Ge-I, H interstitial defect complexed with a vacancy (H_i–V_Ge), spin-polarized, total moment 1 μB at charge state -2 and 0 μB at charge state -3
functional: HSE06
remark: less sure for a partly filled level
mass-weighted displacement ΔQ between the charge states (-2/-3): 1.56 amu^½ Å
largest displacement of an atom between the charge states (-2/-3): 0.06 Å

β-Si3N4(0001) terminated with 6.0 NH2 and 6.0 NH groups per nm², reaction N-HfCl3* + NH3 → N-HfCl2(NH2)* + HCl (co-reactant's ligand exchange; following N-H* + HfCl4 → N-HfCl3* + HCl; the grafted Hf is bonded to one N and three NH2 of the surface), 1.50 nm² simulation cell
functional: transition-state theory on HSE06-D3(BJ)//r²SCAN+rVV10
remark: r2SCAN+rVV10 missed its lab check on barriers; the products lie above the transition state
log10 of the rate of crossing the barrier in s⁻¹ (from the gas at 1 Torr, per free site, 100 °C): -11.5
log10 of the rate of crossing the barrier in s⁻¹ (from the gas at 1 Torr, per free site, 200 °C): -8.6
log10 of the rate of crossing the barrier in s⁻¹ (from the gas at 1 Torr, per free site, 300 °C): -6.8
log10 of the rate of crossing the barrier in s⁻¹ (from the gas at 1 Torr, per free site, 400 °C): -5.4
log10 of the rate constant of crossing the barrier in s⁻¹ (from the adsorbed state, 100 °C): -8.6
log10 of the rate constant of crossing the barrier in s⁻¹ (from the adsorbed state, 200 °C): -4.3

hydroxylated (101) surface of α-cristobalite SiO2, 4.9 OH nm⁻², all single silanols, reaction O-AlEt2* + NH3 → O-AlEt(NH2)* + C2H6 (co-reactant's ligand exchange; following O-H* + AlEt3 → O-AlEt2* + C2H6; the grafted Al is bonded to one O and one OH of the surface), 1.63 nm² simulation cell
functional: r²SCAN+rVV10
Al-N distance at the transition state (a bond that the reaction forms): 1.96 Å
H-O distance at the transition state (a bond that the reaction forms): 1.80 Å
H-C distance at the transition state (a bond that the reaction forms): 1.36 Å
N-H distance at the transition state (a bond that the reaction breaks): 1.04 Å
O-H distance at the transition state (a bond that the reaction breaks): 1.28 Å
Al-C distance at the transition state (a bond that the reaction breaks): 2.09 Å

N,N'-dimethylacetamidinate detachment step Al(CH3CH(CH2)CH3)2(Me-amd)(ad) → Al(CH3CH(CH2)CH3)2(ad) + Me-amd(ad) on the Al/Sc-terminated (111) facet of Al3Sc, Me-amd: N,N'-dimethylacetamidinate
functional: r²SCAN+rVV10//rev-vdW-DF2
remark: this method puts whole depositions too far uphill
reaction energy (each species adsorbed separately): -0.42 eV

*Ru(OH) → *Ru + *OH on Ru(10-15)
functional: harmonic transition-state theory on r²SCAN+rVV10//rev-vdW-DF2
remark: the same calculation in rev-vdW-DF2 missed its lab check on barriers
log10 of the forward rate constant in s⁻¹ (200 °C): 6.6
log10 of the forward rate constant in s⁻¹ (300 °C): 7.8
log10 of the forward rate constant in s⁻¹ (400 °C): 8.6
log10 of the backward rate constant in s⁻¹ (300 °C, per site at unit coverages): 7.1

F on O's site in amorphous InGaZnO4 of low density (5.53 g/cm³), at an O site originally bonded to Zn at 1.98 Å, In at 2.15 Å, In at 2.40 Å, In at 2.40 Å
functional: HSE06
remark: a learned potential made the glass; not checked against measurements; one site in one model
transition level below conduction band (+1/-1): -0.65 eV

CH3CCH3 adsorbed on Si-terminated C54-TiSi2(111)
functional: rev-vdW-DF2
shortest bond from adsorbate C to surface Si: 1.86 Å
shortest bond from adsorbate C to surface Ti: 2.30 Å
longest C-H bond length within the adsorbate: 1.11 Å
C-C bond length within the adsorbate: 1.53 Å

a free-standing (112) film of 6 cation layers cut from anatase (I41/amd) TiO2, with 3 H2O taken up on each face per 29 Å² cell
functional: r²SCAN+rVV10
remark: not checked against measurements; some molecules are loosely bound and turn easily; sensitive to the arrangement of H; the k-mesh can miss a band edge
ionisation energy (mean of both faces): 7.08 eV
electron affinity (mean of both faces): 4.38 eV
theoretical band gap (counting any surface states): 2.70 eV